Relaxed structures from a DFT study of Ni on Al's site in Al7BN8 (Cm)

They can include metastable forms and reference structures, such as a clean host or a free molecule. Learned potentials proposed many of the starting structures, and made any amorphous part.

A periodic cell (Al41B6N48Ni, charge +1, net moment 4 μB), relaxed in HSE06 with forces of up to 0.12 eV/Å left:
96
Lattice="9.7657 0 0.0055 4.8829 -9.1373 0.0027 -0.0177 0 -10.5579" pbc="T T T"
Al 5.01 -6.066 -10.554
Al 9.784 -6.098 -10.551
N 8.031 -9.133 -10.526
Al 9.933 -9.134 -10.535
N 12.904 -6.092 -10.53
N 8.012 -3.053 -10.535
Al 9.891 -3.051 -10.535
N 5.497 -7.635 -9.637
Ni 7.386 -7.624 -9.628
N 10.381 -7.587 -9.628
Al 12.268 -7.582 -9.64
Al 2.49 -4.601 -9.642
N 10.369 -4.601 -9.632
N 5.487 -4.539 -9.633
Al 7.358 -4.51 -9.622
Al 7.372 -1.56 -9.641
Al 2.47 -1.497 -9.627
N 5.487 -1.548 -9.634
N 10.363 -1.498 -9.63
Al 4.945 -4.58 -7.853
Al 9.839 -4.56 -7.851
Al 4.951 -1.517 -7.854
N 7.921 -7.788 -7.76
Al 4.954 -7.607 -7.828
Al 9.881 -7.627 -7.85
N 12.807 -7.494 -7.796
N 3.03 -4.708 -7.794
N 7.92 -4.445 -7.801
N 7.907 -1.665 -7.792
Al 9.824 -1.546 -7.85
N 3.026 -1.4 -7.794
N 5.543 -6.092 -6.994
Al 7.372 -6.062 -6.977
N 10.594 -6.092 -7.012
B 12.225 -6.084 -6.988
Al 2.496 -3.057 -6.974
N 10.424 -3.051 -6.99
N 5.707 -3.048 -7.015
B 7.33 -3.036 -6.989
N 0.821 -0.014 -7.018
B 2.437 -0.05 -6.99
N 5.543 -0.005 -6.995
Al 7.385 -0.01 -6.977
N 12.741 -6.094 -5.403
N 7.856 -3.048 -5.406
N 2.974 -0.009 -5.415
Al 4.874 -6.093 -5.275
N 8.021 -6.1 -5.266
Al 9.902 -6.096 -5.254
Al 9.758 -3.05 -5.274
N 3.136 -3.049 -5.252
Al 5.014 -3.048 -5.256
Al 0.128 -0.009 -5.255
Al 4.878 -0.005 -5.279
N 8.018 -0.006 -5.255
Al 12.257 -7.653 -4.367
N 5.494 -7.593 -4.36
Al 7.373 -7.588 -4.379
N 10.375 -7.645 -4.356
N 5.496 -4.598 -4.359
Al 7.376 -4.605 -4.373
Al 2.492 -4.537 -4.365
N 10.374 -4.548 -4.352
Al 2.494 -1.565 -4.362
N 10.379 -1.554 -4.352
N 5.492 -1.5 -4.356
Al 7.375 -1.492 -4.363
Al 4.951 -7.632 -2.585
Al 9.845 -7.606 -2.579
Al 4.957 -4.553 -2.583
Al 9.848 -4.584 -2.573
Al 4.963 -1.536 -2.577
Al 9.842 -1.517 -2.576
N 12.802 -7.751 -2.516
N 7.918 -7.484 -2.526
N 7.923 -4.71 -2.519
N 3.039 -4.437 -2.515
N 3.04 -1.649 -2.504
N 7.923 -1.393 -2.514
B 7.33 -6.104 -1.766
Al 7.379 -9.127 -1.715
N 5.713 -6.097 -1.748
N 10.433 -6.098 -1.709
Al 12.276 -6.094 -1.701
B 2.455 -3.045 -1.718
N 5.547 -3.047 -1.713
Al 7.386 -3.049 -1.703
N 10.597 -3.047 -1.731
N 0.666 0 -1.718
N 5.72 0.001 -1.74
B 7.348 -0.001 -1.731
N 7.863 -6.072 -0.175
N 2.981 -3.037 -0.121
N 7.869 -0.001 -0.12
Al 4.882 -3.04 -0.001
Al 9.766 -0.02 -0.009

A periodic cell (Al41B6N48Ni, charge +1, net moment 2 μB), relaxed in HSE06 with forces of up to 0.12 eV/Å left:
96
Lattice="9.7657 0 0.0055 4.8829 -9.1373 0.0027 -0.0177 0 -10.5579" pbc="T T T"
N 12.913 -6.099 -10.528
N 8.015 -3.053 -10.535
Al 9.894 -3.046 -10.535
N 3.15 -0.002 -10.54
Al 5.042 -0.001 -10.543
N 5.533 -7.591 -9.618
Ni 7.416 -7.632 -9.633
N 10.367 -7.588 -9.632
Al 12.255 -7.578 -9.635
Al 2.491 -4.606 -9.645
N 10.365 -4.603 -9.637
N 5.481 -4.527 -9.632
Al 7.351 -4.517 -9.625
Al 7.377 -1.561 -9.638
Al 2.48 -1.496 -9.624
N 5.491 -1.543 -9.634
N 10.369 -1.49 -9.625
Al 9.851 -7.633 -7.854
Al 4.945 -4.581 -7.852
Al 9.835 -4.565 -7.853
Al 4.953 -1.521 -7.852
N 7.884 -7.786 -7.773
Al 4.969 -7.606 -7.813
N 12.816 -7.498 -7.801
N 3.026 -4.71 -7.796
N 7.917 -4.453 -7.801
N 7.907 -1.669 -7.79
Al 9.823 -1.548 -7.845
N 3.029 -1.401 -7.788
N 5.536 -6.087 -6.983
Al 7.365 -6.077 -6.978
N 10.592 -6.1 -7.017
B 12.226 -6.088 -6.991
Al 2.494 -3.059 -6.975
N 10.422 -3.055 -6.99
N 5.706 -3.05 -7.013
B 7.33 -3.042 -6.989
B 2.437 -0.051 -6.985
N 0.82 -0.02 -7.011
N 5.536 -0.004 -6.997
Al 7.381 -0.012 -6.981
N 12.737 -6.095 -5.405
N 7.856 -3.053 -5.405
N 2.973 -0.012 -5.413
Al 4.87 -6.092 -5.269
N 8.023 -6.103 -5.265
Al 9.902 -6.097 -5.256
N 3.136 -3.05 -5.253
Al 9.757 -3.051 -5.274
Al 5.015 -3.05 -5.255
Al 0.124 -0.011 -5.253
Al 4.877 -0.008 -5.277
N 8.015 -0.007 -5.257
Al 12.255 -7.655 -4.37
N 5.493 -7.595 -4.362
Al 7.374 -7.591 -4.379
N 10.374 -7.647 -4.358
N 5.497 -4.598 -4.357
Al 7.377 -4.609 -4.373
Al 2.491 -4.537 -4.366
N 10.375 -4.548 -4.353
Al 2.495 -1.564 -4.362
N 5.494 -1.501 -4.355
Al 7.376 -1.494 -4.364
N 10.379 -1.555 -4.349
Al 4.952 -7.627 -2.587
Al 9.846 -7.603 -2.583
Al 9.847 -4.581 -2.575
Al 4.955 -4.55 -2.586
Al 4.966 -1.536 -2.578
Al 9.845 -1.513 -2.572
N 12.803 -7.748 -2.519
N 7.919 -7.479 -2.529
N 7.922 -4.712 -2.516
N 3.037 -4.437 -2.514
N 3.043 -1.65 -2.51
N 7.926 -1.39 -2.512
N 5.711 -6.091 -1.756
B 7.328 -6.103 -1.768
N 5.553 -9.13 -1.713
Al 7.387 -9.124 -1.718
N 10.608 -9.135 -1.735
B 12.237 -9.134 -1.731
N 10.431 -6.095 -1.709
Al 12.277 -6.094 -1.699
B 2.457 -3.043 -1.719
N 5.549 -3.047 -1.712
Al 7.389 -3.048 -1.703
N 10.599 -3.044 -1.732
N 7.831 -6.094 -0.167
N 12.763 -9.128 -0.113
N 2.981 -3.04 -0.121
Al 9.782 -6.101 0
Al 5.042 -6.05 -0.001
Al 4.882 -3.035 -0.001
Al 0.021 -0.01 -0.009

A periodic cell (Al41B6N48Ni, charge +2, net moment 3 μB), relaxed in HSE06 with forces of up to 0.16 eV/Å left:
96
Lattice="9.7657 0 0.0055 4.8829 -9.1373 0.0027 -0.0177 0 -10.5579" pbc="T T T"
N 8.009 -3.1 -10.539
Al 9.897 -3.078 -10.529
Al 5.054 -0.008 -10.541
Al 9.893 -6.12 -10.43
Ni 7.237 -7.814 -9.668
N 10.546 -7.646 -9.671
Al 12.383 -7.614 -9.664
N 8.152 -6.154 -9.672
Al 7.358 -1.568 -9.655
N 5.382 -7.673 -9.647
Al 2.534 -4.606 -9.638
N 5.51 -4.559 -9.643
N 10.44 -4.57 -9.593
N 5.468 -1.569 -9.629
Al 2.469 -1.524 -9.648
N 10.361 -1.518 -9.633
Al 7.362 -4.447 -9.472
N 8.238 -6.871 -8.353
Al 10.005 -7.509 -7.939
Al 4.955 -4.568 -7.856
Al 9.787 -1.564 -7.871
Al 4.964 -7.618 -7.833
N 12.828 -7.478 -7.773
N 3.067 -4.709 -7.791
Al 9.84 -4.53 -7.836
N 7.885 -1.588 -7.797
Al 4.945 -1.489 -7.849
N 7.909 -4.223 -7.695
N 2.989 -1.411 -7.745
N 10.356 -9.067 -7.024
Al 12.225 -9.102 -6.981
N 5.566 -6.096 -7.009
B 12.251 -6.07 -6.975
N 10.656 -6.039 -6.997
Al 7.377 -5.875 -7.017
Al 2.485 -3.123 -6.957
N 5.682 -3.012 -7.006
B 7.333 -2.966 -6.969
N 10.422 -3.03 -6.968
N 0.849 -0.064 -6.988
B 2.29 -0.456 -6.778
N 12.743 -6.097 -5.389
N 7.844 -3.004 -5.374
N 2.938 -0.086 -5.445
Al 4.864 -6.096 -5.293
N 8.011 -6.114 -5.323
Al 9.898 -6.097 -5.275
Al 4.989 -3.045 -5.259
Al 9.741 -3.046 -5.26
Al 4.866 -0.009 -5.297
N 7.97 -0.004 -5.254
N 3.113 -3.072 -5.239
Al 0.064 -0.025 -5.233
Al 7.333 -7.617 -4.486
N 5.471 -7.606 -4.384
N 10.336 -7.645 -4.36
Al 12.228 -7.648 -4.368
Al 2.469 -4.56 -4.36
N 5.49 -4.602 -4.376
Al 7.364 -4.586 -4.443
N 5.459 -1.495 -4.363
N 10.348 -4.559 -4.346
Al 2.465 -1.624 -4.313
N 10.36 -1.556 -4.338
Al 7.34 -1.485 -4.345
Al 4.912 -7.67 -2.607
Al 9.83 -7.605 -2.577
N 7.871 -7.457 -2.601
N 7.878 -4.78 -2.568
Al 9.832 -4.612 -2.57
Al 4.916 -4.544 -2.609
Al 4.944 -1.544 -2.58
Al 9.815 -1.539 -2.567
N 12.773 -7.756 -2.522
N 3.009 -4.457 -2.517
N 3.025 -1.668 -2.506
N 7.899 -1.422 -2.513
B 7.2 -6.117 -2.242
N 5.752 -6.112 -1.812
N 5.693 -0.011 -1.754
N 10.372 -6.106 -1.657
Al 12.24 -6.108 -1.691
B 2.443 -3.067 -1.711
N 5.53 -3.066 -1.725
Al 7.359 -3.08 -1.701
N 10.574 -3.07 -1.731
N 0.652 -0.014 -1.734
Al 2.48 -0.008 -1.728
B 7.326 -0.03 -1.726
N 7.872 -0.052 -0.164
N 2.987 -3.056 -0.129
Al 5.054 -6.091 -0.008
N 12.953 -6.086 0
Al 4.881 -3.057 -0.006
N 3.171 -0.053 -0.011
Al 9.743 -0.059 -0.028

A periodic cell (Al41B6N48Ni, charge +3, net moment 2 μB), relaxed in DD-RSH-CAM with forces of up to 0.28 eV/Å left:
96
Lattice="9.7657 0 0.0055 4.8829 -9.1373 0.0027 -0.0177 0 -10.5579" pbc="T T T"
Al 9.958 -6.125 -10.451
N 7.999 -3.098 -10.534
Al 9.886 -3.079 -10.535
Al 5.058 -0.021 -10.55
Ni 7.28 -7.799 -9.656
N 5.434 -7.675 -9.657
N 10.532 -7.656 -9.672
Al 12.37 -7.625 -9.675
Al 7.354 -1.558 -9.658
N 8.214 -6.129 -9.562
Al 2.53 -4.609 -9.639
N 5.507 -4.567 -9.641
N 10.425 -4.576 -9.594
N 5.461 -1.572 -9.63
Al 2.454 -1.544 -9.648
N 10.354 -1.524 -9.635
Al 7.339 -4.397 -9.445
N 8.278 -6.793 -8.361
Al 10.08 -7.522 -7.925
Al 4.939 -4.568 -7.854
Al 9.786 -1.565 -7.871
Al 4.951 -7.62 -7.831
N 12.821 -7.497 -7.794
N 3.054 -4.708 -7.792
Al 9.848 -4.513 -7.827
N 7.884 -1.594 -7.801
Al 4.945 -1.494 -7.847
N 7.912 -4.218 -7.688
N 2.986 -1.407 -7.749
N 10.365 -9.077 -7.021
Al 12.235 -9.119 -6.974
N 5.563 -6.098 -7.019
B 12.248 -6.051 -6.968
N 10.645 -6.031 -6.996
Al 7.358 -5.832 -6.98
N 5.68 -3.017 -7.009
B 7.335 -2.957 -6.959
N 10.426 -3.023 -6.966
N 0.849 -0.061 -6.994
Al 2.485 -3.119 -6.948
B 2.286 -0.463 -6.771
N 12.741 -6.096 -5.401
N 7.845 -3.004 -5.372
N 2.935 -0.091 -5.446
Al 4.863 -6.098 -5.293
N 8.006 -6.108 -5.316
Al 9.891 -6.096 -5.267
Al 4.988 -3.043 -5.259
Al 9.742 -3.043 -5.258
Al 4.863 -0.013 -5.296
N 7.973 -0.006 -5.254
N 3.113 -3.074 -5.238
Al 0.065 -0.027 -5.23
Al 7.327 -7.619 -4.492
Al 12.226 -7.652 -4.376
N 5.47 -7.607 -4.388
N 10.335 -7.646 -4.367
Al 2.465 -4.559 -4.364
N 5.487 -4.603 -4.383
Al 7.359 -4.579 -4.433
N 5.458 -1.496 -4.364
N 10.346 -4.56 -4.348
Al 2.462 -1.632 -4.311
N 10.36 -1.556 -4.337
Al 7.337 -1.485 -4.346
Al 4.912 -7.677 -2.616
Al 9.83 -7.612 -2.588
N 7.867 -7.459 -2.6
N 7.876 -4.782 -2.567
Al 9.832 -4.615 -2.575
Al 4.916 -4.541 -2.617
Al 4.942 -1.548 -2.585
Al 9.81 -1.544 -2.572
N 12.773 -7.759 -2.528
N 3.01 -4.463 -2.522
N 3.022 -1.672 -2.503
N 7.894 -1.426 -2.512
B 7.194 -6.117 -2.252
N 5.748 -6.115 -1.813
N 5.686 -0.014 -1.755
N 10.378 -6.114 -1.669
Al 12.248 -6.112 -1.706
B 2.436 -3.073 -1.715
N 5.525 -3.068 -1.726
Al 7.349 -3.081 -1.698
N 10.569 -3.075 -1.73
N 0.648 -0.019 -1.74
Al 2.469 -0.02 -1.744
B 7.33 -0.035 -1.732
N 7.878 -0.048 -0.161
N 2.983 -3.062 -0.123
Al 5.038 -6.085 -0.02
N 12.943 -6.096 0.001
Al 4.877 -3.059 -0.013
Al 9.745 -0.068 -0.038
N 3.147 -0.047 -0.004

A periodic cell (Al41B6N48Ni, charge +2, net moment 1 μB), relaxed in DD-RSH-CAM:
96
Lattice="9.7657 0 0.0055 4.8829 -9.1373 0.0027 -0.0177 0 -10.5579" pbc="T T T"
N 8.009 -3.108 -10.538
Al 9.898 -3.075 -10.53
Al 5.043 -0.018 -10.542
Al 9.943 -6.14 -10.436
N 5.244 -7.672 -9.651
N 10.576 -7.662 -9.676
Al 12.423 -7.622 -9.679
Al 7.354 -1.571 -9.658
Al 2.483 -1.509 -9.678
Ni 7.166 -7.798 -9.622
N 8.221 -6.144 -9.575
Al 2.52 -4.6 -9.642
N 5.512 -4.572 -9.646
N 10.427 -4.572 -9.593
N 5.475 -1.58 -9.625
N 10.368 -1.515 -9.641
Al 7.355 -4.432 -9.459
N 8.322 -6.792 -8.353
Al 10.076 -7.516 -7.942
Al 4.951 -4.568 -7.858
Al 9.797 -1.559 -7.878
Al 4.945 -1.488 -7.852
Al 4.925 -7.61 -7.835
N 12.8 -7.478 -7.756
N 3.065 -4.703 -7.795
Al 9.843 -4.521 -7.832
N 7.893 -1.586 -7.799
N 7.905 -4.217 -7.689
N 2.988 -1.405 -7.749
N 10.362 -9.073 -7.018
Al 12.228 -9.114 -6.97
N 5.569 -6.099 -7.016
B 12.245 -6.064 -6.967
N 10.652 -6.028 -6.989
Al 7.374 -5.857 -7.001
Al 2.485 -3.116 -6.96
N 5.678 -3.011 -7.005
B 7.335 -2.962 -6.967
N 10.423 -3.023 -6.968
N 0.851 -0.058 -6.992
B 2.292 -0.455 -6.78
N 12.746 -6.093 -5.392
N 7.845 -3.003 -5.374
N 2.937 -0.085 -5.446
Al 4.866 -6.096 -5.293
N 8.008 -6.112 -5.319
Al 9.894 -6.096 -5.268
Al 4.986 -3.045 -5.259
Al 9.741 -3.042 -5.261
Al 4.865 -0.012 -5.295
N 3.11 -3.072 -5.243
Al 0.066 -0.025 -5.233
N 7.973 -0.005 -5.248
Al 7.332 -7.62 -4.482
N 5.473 -7.606 -4.388
N 10.337 -7.645 -4.364
Al 12.23 -7.648 -4.368
Al 2.468 -4.558 -4.363
N 5.492 -4.602 -4.38
Al 7.364 -4.582 -4.438
N 5.459 -1.498 -4.363
N 10.347 -4.557 -4.348
Al 2.465 -1.625 -4.314
N 10.362 -1.555 -4.342
Al 7.34 -1.487 -4.344
Al 4.917 -7.675 -2.61
Al 9.83 -7.612 -2.581
N 7.869 -7.459 -2.602
N 7.875 -4.783 -2.569
Al 9.831 -4.614 -2.573
Al 4.917 -4.545 -2.613
Al 4.941 -1.548 -2.578
Al 9.82 -1.539 -2.571
N 12.779 -7.753 -2.528
N 3.011 -4.46 -2.527
N 3.023 -1.675 -2.514
N 7.902 -1.438 -2.517
B 7.199 -6.124 -2.244
N 5.75 -6.114 -1.81
N 5.694 -0.017 -1.758
N 10.368 -6.111 -1.666
Al 12.236 -6.108 -1.709
B 2.444 -3.066 -1.714
N 5.528 -3.071 -1.725
Al 7.354 -3.086 -1.699
N 10.571 -3.073 -1.731
N 0.656 -0.017 -1.736
Al 2.487 -0.022 -1.704
B 7.321 -0.045 -1.722
N 7.864 -0.073 -0.18
N 2.989 -3.064 -0.129
Al 5.011 -6.092 -0.011
N 12.918 -6.067 -0.014
Al 4.882 -3.059 -0.007
N 3.204 -0.057 -0.021
Al 9.728 -0.066 -0.039

A periodic cell (Al41B6N48Ni, charge +1, net moment 2 μB), relaxed in DD-RSH-CAM with forces of up to 0.11 eV/Å left:
96
Lattice="9.7657 0 0.0055 4.8829 -9.1373 0.0027 -0.0177 0 -10.5579" pbc="T T T"
Al 4.995 -6.074 -10.554
N 12.885 -6.095 -10.534
N 8.012 -3.062 -10.532
Al 9.895 -3.047 -10.534
N 3.15 -0.005 -10.547
Al 5.038 -0.007 -10.541
Ni 7.374 -7.718 -9.553
N 5.492 -7.613 -9.637
N 10.369 -7.594 -9.628
Al 12.264 -7.588 -9.635
Al 2.491 -4.604 -9.642
N 10.367 -4.599 -9.633
N 5.472 -4.541 -9.631
Al 7.329 -4.486 -9.59
N 5.491 -1.553 -9.635
Al 7.373 -1.558 -9.64
Al 2.48 -1.504 -9.639
N 10.368 -1.494 -9.631
Al 4.955 -1.515 -7.853
Al 4.948 -7.604 -7.837
Al 9.869 -7.632 -7.838
N 12.804 -7.5 -7.797
N 3.028 -4.705 -7.796
Al 4.941 -4.584 -7.845
Al 9.84 -4.564 -7.848
N 7.92 -4.454 -7.793
N 7.914 -1.667 -7.795
Al 9.833 -1.541 -7.849
N 3.032 -1.401 -7.797
N 7.936 -7.763 -7.737
N 5.54 -6.093 -6.99
Al 7.372 -6.081 -6.962
N 10.594 -6.093 -7.009
B 12.221 -6.084 -6.986
Al 2.493 -3.053 -6.975
N 10.422 -3.05 -6.993
N 5.706 -3.049 -7.011
B 7.328 -3.034 -6.983
N 0.825 -0.006 -7.016
B 2.449 -0.034 -6.976
N 5.548 -0.01 -6.99
Al 7.385 -0.013 -6.977
N 12.742 -6.095 -5.402
N 7.859 -3.048 -5.403
N 2.977 -0.013 -5.4
Al 4.874 -6.093 -5.274
N 8.02 -6.094 -5.251
Al 9.898 -6.095 -5.254
N 3.133 -3.05 -5.255
Al 5.01 -3.046 -5.254
Al 9.761 -3.047 -5.277
Al 0.127 -0.007 -5.257
Al 4.879 -0.009 -5.277
N 8.018 -0.005 -5.255
Al 12.257 -7.655 -4.37
N 5.495 -7.594 -4.363
Al 7.374 -7.589 -4.381
N 10.376 -7.644 -4.36
N 5.497 -4.595 -4.358
Al 7.373 -4.602 -4.379
Al 2.492 -4.538 -4.371
N 10.376 -4.546 -4.357
Al 2.491 -1.567 -4.364
N 10.377 -1.552 -4.351
N 5.496 -1.502 -4.353
Al 7.377 -1.49 -4.364
Al 4.952 -7.634 -2.59
Al 9.846 -7.606 -2.586
Al 4.953 -4.552 -2.587
Al 9.854 -4.581 -2.582
Al 4.961 -1.54 -2.578
Al 9.845 -1.511 -2.575
N 12.804 -7.752 -2.519
N 7.915 -7.479 -2.53
N 7.924 -4.705 -2.516
N 3.038 -4.441 -2.521
N 3.039 -1.651 -2.513
N 7.925 -1.395 -2.513
N 5.712 -6.095 -1.754
B 7.319 -6.101 -1.806
N 5.548 -9.133 -1.714
Al 7.38 -9.132 -1.714
N 10.437 -6.096 -1.722
Al 12.277 -6.097 -1.71
N 5.549 -3.051 -1.713
B 2.456 -3.046 -1.719
Al 7.383 -3.044 -1.701
N 10.595 -3.048 -1.731
N 5.716 0 -1.74
B 7.345 0 -1.734
N 7.895 -5.995 -0.234
N 2.983 -3.046 -0.12
N 7.871 -0.004 -0.114
Al 9.849 -6.103 0.002
Al 4.88 -3.04 -0.004
Al 0.004 -0.003 -0.007

A periodic cell (Al41B6N48Ni, net moment 3 μB), relaxed in DD-RSH-CAM:
96
Lattice="9.7657 0 0.0055 4.8829 -9.1373 0.0027 -0.0177 0 -10.5579" pbc="T T T"
N 3.142 -0.025 -10.55
Al 5.002 -6.089 -10.54
N 12.889 -6.092 -10.532
N 8.009 -3.047 -10.534
Al 9.888 -3.049 -10.533
Al 5.02 -0.004 -10.537
Ni 7.376 -7.651 -9.641
N 5.456 -7.64 -9.635
N 10.365 -7.589 -9.631
Al 12.253 -7.581 -9.641
Al 2.484 -4.605 -9.649
N 10.369 -4.597 -9.635
N 5.484 -4.545 -9.635
Al 7.365 -4.536 -9.647
N 5.49 -1.553 -9.635
Al 7.369 -1.562 -9.644
Al 2.482 -1.495 -9.642
N 10.368 -1.5 -9.633
Al 4.955 -4.584 -7.855
Al 9.837 -4.562 -7.856
Al 4.955 -1.514 -7.857
Al 9.839 -1.539 -7.852
N 7.923 -7.766 -7.752
Al 4.95 -7.606 -7.849
Al 9.842 -7.634 -7.848
N 12.796 -7.489 -7.792
N 3.034 -4.703 -7.8
N 7.918 -4.452 -7.802
N 7.917 -1.656 -7.796
N 3.036 -1.401 -7.799
B 7.339 -9.133 -6.993
N 5.54 -6.094 -6.991
Al 7.378 -6.095 -6.975
N 10.588 -6.094 -7.01
B 12.218 -6.094 -6.994
Al 2.498 -3.051 -6.98
N 10.425 -3.051 -6.992
N 5.708 -3.047 -7.013
B 7.334 -3.043 -6.994
N 0.822 -0.003 -7.014
N 5.545 -0.007 -6.99
Al 7.382 -0.005 -6.976
N 12.744 -6.095 -5.399
N 7.861 -3.048 -5.404
N 2.98 -0.006 -5.395
Al 4.878 -6.093 -5.276
N 8.018 -6.093 -5.253
Al 9.897 -6.093 -5.253
N 3.136 -3.049 -5.257
Al 5.014 -3.049 -5.256
Al 9.761 -3.049 -5.278
Al 0.134 -0.003 -5.257
Al 4.878 -0.004 -5.276
N 8.02 -0.003 -5.253
Al 12.261 -7.651 -4.363
N 5.496 -7.591 -4.356
Al 7.378 -7.583 -4.365
N 10.38 -7.642 -4.355
N 5.497 -4.596 -4.357
Al 7.378 -4.604 -4.367
Al 2.497 -4.538 -4.369
N 10.381 -4.545 -4.356
Al 2.494 -1.561 -4.368
N 10.378 -1.553 -4.354
N 5.498 -1.502 -4.356
Al 7.379 -1.491 -4.366
Al 4.963 -7.628 -2.577
Al 9.846 -7.604 -2.576
Al 4.962 -4.557 -2.578
Al 9.845 -4.581 -2.578
Al 4.962 -1.539 -2.578
Al 9.845 -1.514 -2.575
N 12.808 -7.747 -2.515
N 7.926 -7.488 -2.519
N 7.925 -4.691 -2.525
N 3.042 -4.444 -2.522
N 3.041 -1.657 -2.521
N 7.925 -1.395 -2.518
N 5.714 -6.091 -1.737
B 7.346 -6.09 -1.714
N 10.436 -6.092 -1.717
Al 12.274 -6.093 -1.699
B 2.46 -3.045 -1.719
N 5.55 -3.047 -1.714
Al 7.389 -3.046 -1.701
N 10.599 -3.047 -1.732
N 0.666 -0.003 -1.718
Al 2.503 -0.001 -1.709
N 5.717 -0.002 -1.739
B 7.343 -0.002 -1.722
N 7.876 -6.067 -0.158
N 2.986 -3.049 -0.123
N 7.866 -0.004 -0.12
Al 9.773 -6.093 -0.003
Al 4.886 -3.048 -0.001
Al 9.764 -0.007 0

A periodic cell (Al41B6N48Ni, charge -1, net moment 2 μB), relaxed in DD-RSH-CAM with forces of up to 0.14 eV/Å left:
96
Lattice="9.7657 0 0.0055 4.8829 -9.1373 0.0027 -0.0177 0 -10.5579" pbc="T T T"
Al 4.936 -6.126 -10.504
N 12.831 -6.098 -10.542
Al 9.875 -3.057 -10.547
Al 4.978 -0.025 -10.54
Al 9.723 -0.011 -10.546
Al 2.452 -4.616 -9.652
Al 7.341 -4.551 -9.703
Al 7.357 -1.561 -9.659
N 5.344 -7.66 -9.62
Ni 7.377 -7.676 -9.563
N 10.325 -7.598 -9.633
Al 12.229 -7.595 -9.641
N 5.463 -4.568 -9.649
N 10.334 -4.614 -9.65
N 5.485 -1.568 -9.633
Al 2.476 -1.502 -9.64
N 10.358 -1.516 -9.636
Al 4.921 -7.62 -7.852
Al 4.943 -4.601 -7.865
Al 9.81 -4.579 -7.87
Al 4.936 -1.528 -7.86
Al 9.829 -1.545 -7.86
Al 9.812 -7.656 -7.831
N 12.757 -7.494 -7.78
N 3.016 -4.718 -7.806
N 7.895 -4.481 -7.837
N 7.908 -1.648 -7.825
N 3.023 -1.415 -7.785
N 7.931 -7.806 -7.61
B 7.333 -9.125 -6.954
N 5.527 -6.108 -6.992
Al 7.369 -6.121 -6.955
N 10.567 -6.107 -7.014
B 12.199 -6.118 -6.998
Al 2.484 -3.064 -6.985
N 5.688 -3.062 -7.03
N 10.411 -3.066 -7.012
B 7.327 -3.039 -7.023
N 0.804 -0.014 -7.001
N 5.532 -0.031 -6.98
Al 7.364 -0.017 -6.977
N 7.848 -3.025 -5.506
N 12.744 -6.117 -5.405
Al 4.872 -6.109 -5.279
Al 9.883 -6.096 -5.255
N 3.135 -3.058 -5.266
Al 5.008 -3.058 -5.266
Al 9.748 -3.072 -5.293
Al 0.115 -0.018 -5.256
N 2.958 -0.03 -5.325
Al 4.855 -0.022 -5.267
N 8.002 -0.006 -5.253
N 8.001 -6.078 -5.221
Al 12.232 -7.656 -4.368
Al 2.521 -4.557 -4.382
N 5.489 -4.607 -4.362
N 10.434 -4.557 -4.403
Al 7.381 -4.526 -4.421
Al 2.466 -1.593 -4.356
N 10.342 -1.574 -4.35
N 5.493 -1.519 -4.354
Al 7.373 -1.505 -4.371
N 10.341 -7.651 -4.347
N 5.473 -7.606 -4.345
Al 7.349 -7.576 -4.343
N 8.067 -4.233 -2.79
Al 4.908 -7.673 -2.58
Al 9.817 -7.598 -2.562
Al 5.004 -4.58 -2.57
Al 9.848 -4.507 -2.639
Al 4.95 -1.547 -2.576
Al 9.804 -1.537 -2.57
N 12.773 -7.72 -2.524
N 7.869 -7.521 -2.462
N 3.071 -4.466 -2.53
N 3.036 -1.693 -2.533
N 7.889 -1.292 -2.51
N 10.395 -6.059 -1.756
N 10.569 -9.131 -1.74
B 12.205 -9.127 -1.734
N 5.704 -6.175 -1.704
Al 12.237 -6.077 -1.714
N 5.546 -3.051 -1.707
B 2.467 -3.045 -1.709
Al 7.393 -2.957 -1.737
N 10.636 -3.038 -1.727
Al 2.479 -0.086 -1.677
N 0.641 -0.03 -1.717
B 7.207 -6.459 -1.515
N 7.851 -6.059 -0.245
N 2.979 -3.077 -0.114
N 7.833 -0.005 -0.129
Al 9.739 -6.104 -0.038
Al 4.871 -3.058 0.002
N 8.014 -3.041 0.003
N 3.164 -0.109 -0.021
